Simulation summary

Cu2InAlTe4 [I-42m] / r²SCAN + spin-orbit coupling (remark: The undoped crystal's own electrons and holes change the coefficient by 10 μV/K or more up to 10¹⁸ per cm³ at 600 K and up to 10¹⁹ at 900 K, and the second set's often at heavier doping and lower temperature too. Those values, of which some even have their sign reversed, hang on the gap, and on giving electrons and holes the same relaxation time. r2SCAN usually makes a gap too narrow. HSE06 gives these bands a gap of 1.00 eV) / undoped Seebeck coefficient α at room temperature (scattering rate ∝ DOS): -643 uV/K / undoped Seebeck coefficient α at 600 K (scattering rate ∝ DOS): -365 uV/K / undoped Seebeck coefficient α at 900 K (scattering rate ∝ DOS): -256 uV/K